Calculated properties

## reactant complex of the gas-phase reaction Zr(N(CH3)2)4 + cyclo[NHSiH2NHSiH2] → Zr(NHSiH2NHSiH2N(CH3)2)(N(CH3)2)3, singlet; second reactant: a molecular model of a silazane ring of two Si; surface modeled: silicon nitride
ωB97M-V//ωB97X-D3(BJ) results
remark: not checked against measurements; a structure keeps a stray imaginary mode
enthalpy at 298 K relative to the separated reactants: -66.2 kJ/mol

## intermediate minimum on the potential energy surface for the gas-phase ligand exchange NbI5 + Al(CH3)3 → Nb(CH3)I4 + Al(CH3)2I, singlet, with both the old and the new bonds
PW6B95-D3(BJ)//ωB97X-D3(BJ) results
remark: not checked against measurements
enthalpy at 298 K relative to the separated reactants: -67.8 kJ/mol

## reactant complex of the gas-phase ligand exchange Ru(C2H5)Cp(CO)2 + AlH3 → RuHCp(CO)2 + AlH2(C2H5), singlet
ωB97M-V//ωB97X-D3(BJ) results
remark: not checked against measurements
enthalpy at 298 K relative to the separated reactants: -34.6 kJ/mol

## reactant complex of the gas-phase abstraction Ru(dmpd)2 + OH → Ru(CH3C(CH2)CHC(CH2)CH2)(dmpd) + H2O, doublet; dmpd: 2,4-dimethylpentadienyl
PBE0-D3(BJ)//ωB97X-D3(BJ) results
remark: not checked against measurements
enthalpy at 298 K relative to the separated reactants: -103.6 kJ/mol

## intermediate of the gas-phase ligand exchange Rh(C2H4)2Cp + Al(CH3)3 → Rh(C2H4)2(CH3) + Al(CH3)2Cp, singlet, with both the old and the new bonds
PW6B95-D3(BJ)//ωB97X-D3(BJ) results
remark: not checked against measurements
enthalpy at 298 K relative to the separated reactants: 23.7 kJ/mol

## product complex (PC) for the ligand exchange MoO2I2(g) + SiH(CH3)3(g) → MoH(O)2I(g) + SiI(CH3)3(g), singlet
ωB97M-V//ωB97X-D3(BJ) results
remark: not checked against measurements
enthalpy at 298 K relative to the separated reactants: 4.9 kJ/mol

## gas-phase MoOCl3···BH3 adduct formed prior to ligand exchange to MoH(O)Cl2 and BH2Cl, doublet
PW6B95-D3(BJ)//ωB97X-D3(BJ) results
remark: not checked against measurements
enthalpy at 298 K relative to the separated reactants: -84.0 kJ/mol

## post-reaction complex of the abstraction TaI5 + CH3 → TaI4 + CH3I in the gas phase, doublet
PBE0-D3(BJ)//ωB97X-D3(BJ) results
remark: not checked against measurements; strong spin-orbit coupling is left out
enthalpy at 298 K relative to the separated reactants: -88.3 kJ/mol

## entrance-channel complex of the gas-phase RhCl3 + CH3 → RhCl2 + CH3Cl abstraction, doublet
ωB97M-V//ωB97X-D3(BJ) results
remark: not checked against measurements; a ground state's spin is unsure
enthalpy at 298 K relative to the separated reactants: -202.7 kJ/mol

## the reactant complex of the gas-phase ligand exchange MoO2Cl2 + Al(C2H5)3 → MoO2(C2H5)Cl + Al(C2H5)2Cl, singlet
PBE0-D3(BJ)//ωB97X-D3(BJ) results
remark: not checked against measurements
enthalpy at 298 K relative to the separated reactants: -54.4 kJ/mol

## complex of MoF6 with atomic hydrogen that precedes the gas-phase abstraction yielding MoF5 and HF, doublet
PBE0-D3(BJ)//ωB97X-D3(BJ) results
remark: not checked against measurements
enthalpy at 298 K relative to the separated reactants: 0.6 kJ/mol

## product complex of the gas-phase reaction Al(CH3CH(CH3)O)(CH3)2 + SiH(NH2)3 → AlH(CH3CH(CH3)O)(CH3) + Si(CH3)(NH2)3, singlet; second reactant: a molecular model of a hydride on nitride; surface modeled: silicon nitride
PBE0-D3(BJ)//ωB97X-D3(BJ) results
remark: not checked against measurements
enthalpy at 298 K relative to the separated reactants: -127.0 kJ/mol

## an intermediate of the gas-phase silylation IrCp(CO)2 + SiH4 → Ir(SiH3)(CO)2 + CpH, singlet, whose only reacting bonds are the old Ir-C and the new Ir-Si
PW6B95-D3(BJ)//ωB97X-D3(BJ) results
remark: not checked against measurements
enthalpy at 298 K relative to the separated reactants: 26.4 kJ/mol

## pre-reactive complex for the oxidative addition reaction Ru(CH2CHCHCH2)(CO)2 + HCl → RuH(CH2CHCHCH2)Cl(CO)2 in the gas phase, singlet
PW6B95-D3(BJ)//ωB97X-D3(BJ) results
remark: not checked against measurements
enthalpy at 298 K relative to the separated reactants: -35.3 kJ/mol

## product complex (PC) for the ligand exchange SiHCl3(g) + Al(CH3)3(g) → SiHCl2CH3(g) + Al(CH3)2Cl(g), singlet
PW6B95-D3(BJ)//ωB97X-D3(BJ) results
remark: not checked against measurements
enthalpy at 298 K relative to the separated reactants: -131.8 kJ/mol

## product complex of the gas-phase reaction Al(CH3CH(CH3)O)(CH3)2 + Si(OOH)(OSiH3)3 → Al(OOSi(OSiH3)3)(CH3)2 + CH3CH(CH3)OH, singlet; second reactant: a molecular model of a hydroperoxide; surface modeled: silica
r2SCAN-D4//ωB97X-D3(BJ) results
remark: not checked against measurements
enthalpy at 298 K relative to the separated reactants: -132.2 kJ/mol